First-principles data

Compound & Space group & System & Functional & Result \\
\hline
Li$_2$VF$_6$ & P$\bar{3}$m1, #164 & - & r²SCAN & net spin moment 0.1 μ_B/atom \\
YScN$_2$ & P4/mmm, #123 & - & PBEsol & bulk modulus B$_0$ 187 GPa \\
B$_3$NPAs & Cm, #8 & at 10 GPa & PBEsol & atomic volume 10 Å^3/atom \\
Ni$_2$Cu$_3$ & C2/m, #12 & +2% biaxial strain in the (001) plane, other dimensions held & PBE & mean nearest-neighbor separation 2.526 Å; shortest center-to-vertex distance in the Cu coordination polyhedron 2.522 Å; d$_{max}$ from Cu to its first coordination shell 2.589 Å \\